Calculated properties

Crystal  Symmetry  Method  E_f [eV/atom]
Ta3FeRu2  Cmmm, no. 65  r²SCAN  -0.30
Li2UV2S6  C2/m, no. 12  r²SCAN  -1.51
LiPaNS  R-3m, no. 166  r²SCAN  -1.85
Nb3Co8Pt  P3m1  r²SCAN  -0.15